Calculated properties

compound; space group; case; theory; remark; classical barrier for hole capture at charge state 0 (configuration-coordinate diagram) [eV]; Marcus barrier height for hole trapping at the defect with charge 0 [eV]
monoclinic HfO2; P21/c; Pd on Hf's site, net spin 1 μB at charge +1 and 0 μB at charge 0; HSE06; "the host also self-traps holes; from an extrapolated curve; such barriers missed their lab check, and real ones can be far lower"; 0.06; 0.06